Calculated properties

According to r²SCAN, TiAgAu2 (space group P4/mmm) has a worst-axis resistivity scaling figure of merit ρ0 × λ of 12.6 ×10⁻¹⁶ Ω m² and a spin polarization P of the electric current of -3 %.